Calculated properties

crystal  case  theory  remark  result
isolated neutral C–Fe diatomic system  lowest electronic state found, relative to the separate atoms  scalar-relativistic Hartree-Fock  not checked against measurements  two-body interaction energy at 0.35 Å separation 901.5 eV; two-body interaction energy at 0.4 Å separation 646.6 eV; two-body interaction energy at 0.45 Å separation 472.2 eV; two-body interaction energy at 0.5 Å separation 345.4 eV; two-body interaction energy at 0.6 Å separation 185.4 eV; two-body interaction energy at 0.7 Å separation 100.6 eV
gas-phase reaction [In(SH)3]2 → 2 In(SH)3  -  a collision-limit estimate on PBE0-D3(BJ)  not checked against measurements  upper bound on log10(k∞/s⁻¹) at 200 °C 5.1; upper bound on log10(k∞/s⁻¹) at 300 °C 7.5; upper bound on log10(k∞/s⁻¹) at 400 °C 9.2
freestanding corundum-type Al₂O₃ (α phase, R3̄c) nanosheet with (0001) faces and a thickness of 8 cation layers  indexed on a 4.8 × 4.8 × 13.0 Å cell, with 1 H2O taken up on each face per 20 Å² cell  one-shot HSE06 on r2SCAN+rVV10 orbitals and geometries  not checked against measurements  relative energy (bulk R3̄c corundum plus free H₂O at 0 K taken as zero) 77.6 meV per cation
reaction AlH(CH3)2* → Al(CH3)2* + H* on Al-terminated θ-CuAl2(001) precovered with 2.2 acac per nm²  1.83 nm² cell, acac: acetylacetonate  optB88-vdW//rev-vdW-DF2  the same calculation in rev-vdW-DF2 missed its lab check on clean surfaces' barriers; the layer has a lower arrangement that the search missed; the surface itself rearranges; counts from the reactant's rearranged layer  energy of the activated complex relative to the reactant in the gas phase -0.92 eV